First-principles data

[optB88-vdW] AlC2Hf5 (space group #187) (remark: doubtful: it includes the strain energy of another functional's geometry): formation energy per atom = -0.65 eV/atom
[AM05] CaMgHg2Al2 (space group P-3m1) (remark: doubtful: it includes the strain energy of another functional's geometry): formation energy per atom = -0.25 eV/atom
[PBEsol] Ge2NbO6 (space group #162): formation energy per atom = -2.02 eV/atom
[PBEsol] CdPdPt4Sb (space group #123): formation energy per atom = -0.26 eV/atom
[r²SCAN] Au2In3Sb2 (space group #42) (remark: doubtful: it includes the strain energy of another functional's geometry): formation energy per atom = 0.05 eV/atom
[MS0] cabriite (CuPd2Sn) (remark: doubtful: it includes the strain energy of another functional's geometry): formation energy per atom = -0.39 eV/atom
[rVV10] S5TeVW2 (space group #156): formation energy per atom = -0.73 eV/atom
[HSE06] Ru6CoSi7 (space group P4/mmm): formation energy per atom = -0.73 eV/atom
[r2SCAN-L] Ru2RhNi2Ga5 (space group R-3m) (remark: doubtful: it includes the strain energy of another functional's geometry): formation energy per atom = -0.39 eV/atom
[PET-OMat-S (machine-learned potential)] CaReSb2 (space group #129): formation energy per atom = -0.15 eV/atom
[PBEsol] Ca2Cr2N3 (space group #12): formation energy per atom = -0.93 eV/atom
[PBEsol] PdFe5B2 (space group Immm): formation energy per atom = -0.11 eV/atom
[r²SCAN] As2NbTa (space group #44): formation energy per atom = -0.72 eV/atom
[r²SCAN] C2SiZr (space group #156): formation energy per atom = -0.15 eV/atom
[LDA] ReSeTe (space group P-1) (remark: doubtful: it includes the strain energy of another functional's geometry): formation energy per atom = -0.18 eV/atom
[rVV10] S8TiV2W (space group #25): formation energy per atom = -1.02 eV/atom